DFT results

DFT (r2SCAN) predicts that a neutral P vacancy (5-fold site) in La3Cu4P4 (space group Immm) (33-atom cell, from the pure elements) has a formation energy of 3.24 eV.